compound, method, remark, Ec − EF at the interface [eV], EF − Ev at the interface [eV]
InGaAs2 (001)/Ni2In3 interface, r²SCAN with HSE06 band edges, this method failed its lab check, -0.01, 0.53
4H-SiC (0001)/FeCo2Si interface, r²SCAN with HSE06 band edges, this method failed its lab check, 1.07, 2.06
tetragonal Sn (110)/trigonal ZrS2 (0001) interface, r²SCAN+rVV10 with HSE06 band edges, this method failed a lab check: a barrier's change between two metals on one substrate, 0.26, 1.41
4H-SiC (0001)/Ti3Pt5 interface, r²SCAN with HSE06 band edges, this method failed its lab check, 1.47, 1.67